Computed values

1. bare Co(0001), ordered monolayer of the phosphonic acid C12H11O3P (R-PO(OH)2 → RPO3H* + ½ H2, R = biphenyl-4-yl), 4.76 molecules per nm², 2 per cell: rev-vdW-DF2 (remark: not checked against measurements) reaction energy per molecule (from the uncoated surface and the gas, negative if favourable) -2.20 eV, reaction energy per area (from the uncoated surface and the gas, negative if favourable) -10.5 eV/nm², work function of the uncoated surface 5.23 eV
2. adsorbate-free Ta(110) surface, ordered monolayer of the alkyne C20H38 (R-C≡CH → RCC* + ½ H2, R = octadecyl), molecular coverage 3.72 nm⁻², 2 per periodic cell: rev-vdW-DF2 (remark: not checked against measurements) reaction energy per molecule (from the uncoated surface and the gas, negative if favourable) -5.40 eV, reaction energy per area (from the uncoated surface and the gas, negative if favourable) -20.1 eV/nm², work function of the uncoated surface 5.05 eV
3. bare rutile SnO2(110), ordered monolayer of the phosphonic acid C7H9O3P (R-PO(OH)2 → RPO3H* + H*, R = benzyl, H* on a surface anion), 2.33 molecules per nm², 1 per cell: rev-vdW-DF2 (remark: not checked against measurements; sensitive to the slab's thickness; protons moved, so the layer isn't quite the equation's product) reaction energy per molecule (from the uncoated surface and the gas, negative if favourable) -3.99 eV, reaction energy per area (from the uncoated surface and the gas, negative if favourable) -9.3 eV/nm²
4. bare Re(0001), ordered monolayer of the phosphonic acid C12H27O3P (R-PO(OH)2 → RPO3H* + ½ H2, R = dodecyl), 4.36 molecules per nm², 2 per cell: rev-vdW-DF2 (remark: not checked against measurements) reaction energy per molecule (from the uncoated surface and the gas, negative if favourable) -3.25 eV, reaction energy per area (from the uncoated surface and the gas, negative if favourable) -14.2 eV/nm², work function of the uncoated surface 5.29 eV
5. clean AlN(10-10) surface, ordered monolayer of the thiol C7H8S (R-SH → RS* + H*, R = benzyl, H* on a surface anion), molecular coverage 3.24 nm⁻², 1 per periodic cell: rev-vdW-DF2 (remark: not checked against measurements) reaction energy per molecule (from the uncoated surface and the gas, negative if favourable) -3.40 eV, reaction energy per area (from the uncoated surface and the gas, negative if favourable) -11.0 eV/nm²
6. bare Ti(0001), ordered monolayer of the phosphonic acid C18H39O3P (R-PO(OH)2 → RPO3H* + ½ H2, R = octadecyl), 3.85 molecules per nm², 2 per cell: r2SCAN+rVV10 on rev-vdW-DF2 geometries (remark: not checked against measurements; r2SCAN+rVV10's magnetism here may be an artefact; a packing that reacted further is lower, so the layer may not last; without spin, though the layer may be magnetic) reaction energy per molecule (from the uncoated surface and the gas, negative if favourable) -5.35 eV
7. clean RuAl(110) surface, ordered monolayer of the phosphonic acid C6H6F9O3P (R-PO(OH)2 → RPO3H* + ½ H2, R = 1H,1H,2H,2H-perfluorohexyl), molecular coverage 3.19 nm⁻², 2 per periodic cell: optB88-vdW on rev-vdW-DF2 geometries (remark: not checked against measurements; r2SCAN+rVV10's magnetism here may be an artefact) reaction energy per molecule (from the uncoated surface and the gas, negative if favourable) -2.72 eV
8. adsorbate-free Rh(111) surface, ordered monolayer of the thiol C11H25NS (R-SH → RS* + ½ H2, R = 11-aminoundecyl), molecular coverage 4.02 nm⁻², 1 per periodic cell: optB88-vdW on rev-vdW-DF2 geometries (remark: not checked against measurements) reaction energy per molecule (from the uncoated surface and the gas, negative if favourable) -3.31 eV
9. adsorbate-free Al(111) surface, ordered monolayer of the phosphonic acid C8H19O3P (R-PO(OH)2 → RPO3H* + ½ H2, R = octyl), molecular coverage 3.63 nm⁻², 1 per periodic cell: BEEF-vdW on rev-vdW-DF2 geometries (remark: not checked against measurements; a thicker slab binds a little more weakly) reaction energy per molecule (from the uncoated surface and the gas, negative if favourable) -2.71 eV
10. bare hexagonal La2O3(0001), ordered monolayer of the alcohol C10H5F17O (R-OH → RO* + H*, R = 1H,1H,2H,2H-perfluorodecyl, H* on a surface anion), 3.74 molecules per nm², 2 per cell: BEEF-vdW on rev-vdW-DF2 geometries (remark: not checked against measurements; includes a rearrangement of the surface) reaction energy per molecule (from the uncoated surface and the gas, negative if favourable) -1.77 eV
11. bare W(110), ordered monolayer of the carboxylic acid C8H8O2 (R-COOH → RCOO* + ½ H2, R = benzyl), 4.72 molecules per nm², 2 per cell: r2SCAN+rVV10 on rev-vdW-DF2 geometries (remark: not checked against measurements; a carboxylate has bent over, and binds through its carbon too) reaction energy per molecule (from the uncoated surface and the gas, negative if favourable) -2.79 eV
12. ZrO2(-111) (monoclinic, clean surface), ordered monolayer of the sulfonic acid C10H5F17O3S (R-SO3H → RSO3* + H*, R = 1H,1H,2H,2H-perfluorodecyl, H* on a surface anion), molecular coverage 3.38 nm⁻², 3 per periodic cell: optB88-vdW on rev-vdW-DF2 geometries (remark: not checked against measurements) reaction energy per molecule (from the uncoated surface and the gas, negative if favourable) -3.93 eV
13. bare TiC(100), ordered monolayer of the carboxylic acid C7H6O2 (R-COOH → RCOO* + ½ H2, R = phenyl), 3.57 molecules per nm², 1 per cell: r2SCAN+rVV10 on rev-vdW-DF2 geometries (remark: not checked against measurements) reaction energy per molecule (from the uncoated surface and the gas, negative if favourable) -1.38 eV, work function of the uncoated surface 4.56 eV
14. bare wurtzite ZnO(10-10), ordered monolayer of the carboxylic acid C7HF5O2 (R-COOH → RCOO* + H*, R = pentafluorophenyl, H* on a surface anion), molecular coverage 3.98 nm⁻², 2 per periodic cell: rev-vdW-DF2 (remark: not checked against measurements) reaction energy per molecule (from the uncoated surface and the gas, negative if favourable) -2.52 eV, reaction energy per area (from the uncoated surface and the gas, negative if favourable) -10.0 eV/nm²
15. bare anatase TiO2(101), ordered monolayer of the carboxylic acid C13H23F3O2 (R-COOH → RCOO* + H*, R = 12,12,12-trifluorododecyl, H* on a surface anion), 3.88 molecules per nm², 3 per cell: optB88-vdW on rev-vdW-DF2 geometries (remark: not checked against measurements; protons moved, so the layer isn't quite the equation's product) reaction energy per molecule (from the uncoated surface and the gas, negative if favourable) -2.78 eV
16. clean MgO(100) surface, ordered monolayer of C6H6O (R-OH → RO* + H*, R = phenyl, H* on a surface anion), molecular coverage 4.55 nm⁻², 2 per periodic cell: rev-vdW-DF2 (remark: not checked against measurements; protons moved, so the layer isn't quite the equation's product) reaction energy per molecule (from the uncoated surface and the gas, negative if favourable) -1.03 eV, reaction energy per area (from the uncoated surface and the gas, negative if favourable) -4.7 eV/nm²
17. adsorbate-free Mo(110) surface, ordered monolayer of the thiol C6HF5S (R-SH → RS* + ½ H2, R = pentafluorophenyl), molecular coverage 3.58 nm⁻², 2 per periodic cell: rev-vdW-DF2 (remark: not checked against measurements) reaction energy per molecule (from the uncoated surface and the gas, negative if favourable) -2.72 eV, reaction energy per area (from the uncoated surface and the gas, negative if favourable) -9.7 eV/nm², work function of the uncoated surface 4.85 eV
18. adsorbate-free Au(111) surface, ordered monolayer of the carboxylic acid C13H23F3O2 (R-COOH → RCOO* + ½ H2, R = 12,12,12-trifluorododecyl), molecular coverage 3.43 nm⁻², 1 per periodic cell: BEEF-vdW on rev-vdW-DF2 geometries (remark: not checked against measurements; without the herringbone reconstruction) reaction energy per molecule (from the uncoated surface and the gas, negative if favourable) -0.36 eV, work function of the uncoated surface 5.35 eV
19. bare tetragonal SrTiO3(001), SrO-ended, ordered monolayer of the phosphonic acid C10H6F17O3P (R-PO(OH)2 → RPO3H* + H*, R = 1H,1H,2H,2H-perfluorodecyl, H* on a surface anion), molecular coverage 3.3 nm⁻², 1 per periodic cell: optB88-vdW on rev-vdW-DF2 geometries (remark: not checked against measurements; protons moved, so the layer isn't quite the equation's product; includes a rearrangement of the surface) reaction energy per molecule (from the uncoated surface and the gas, negative if favourable) -4.32 eV
20. bare Cu(110), ordered monolayer of the thiol C4H10S (R-SH → RS* + ½ H2, R = butyl), 5.58 molecules per nm², 1 per cell: optB88-vdW on rev-vdW-DF2 geometries (remark: not checked against measurements; without the metal adatoms that real thiolates bind; a thicker slab binds a little more weakly) reaction energy per molecule (from the uncoated surface and the gas, negative if favourable) -1.89 eV
21. bare GaN(10-10), ordered monolayer of the sulfonic acid C8H18O3S (R-SO3H → RSO3* + H*, R = octyl, H* on a surface anion), 3.04 molecules per nm², 1 per cell: r2SCAN+rVV10 on rev-vdW-DF2 geometries (remark: not checked against measurements) reaction energy per molecule (from the uncoated surface and the gas, negative if favourable) -4.71 eV
22. adsorbate-free Ni(111) surface, ordered monolayer of the amine C18H39N (R-NH2 → RNH2*, R = octadecyl), molecular coverage 4.81 nm⁻², 1 per periodic cell: BEEF-vdW on rev-vdW-DF2 geometries (remark: not checked against measurements) reaction energy per molecule (from the uncoated surface and the gas, negative if favourable) -1.50 eV, work function of the uncoated surface 5.27 eV
23. hydroxylated α-Al2O3(0001), with 15.3 bridging OH per nm², ordered monolayer of the silanetriol C6H7F9O3Si (O-H* + R-Si(OH)3 → O-Si(OH)2R* + H2O, R = 1H,1H,2H,2H-perfluorohexyl), 3.41 molecules per nm², 2 per cell: rev-vdW-DF2 (remark: not checked against measurements; the silanes aren't cross-linked) reaction energy per molecule (from the uncoated surface and the gas, negative if favourable) -0.80 eV, reaction energy per area (from the uncoated surface and the gas, negative if favourable) -2.7 eV/nm²
24. bare Ir(111), ordered monolayer of the phosphonic acid C11H26NO3P (R-PO(OH)2 → RPO3H* + ½ H2, R = 11-aminoundecyl), 5.24 molecules per nm², 1 per cell: rev-vdW-DF2 (remark: not checked against measurements; a thicker slab probably binds a little more strongly) reaction energy per molecule (from the uncoated surface and the gas, negative if favourable) -2.08 eV, reaction energy per area (from the uncoated surface and the gas, negative if favourable) -10.9 eV/nm²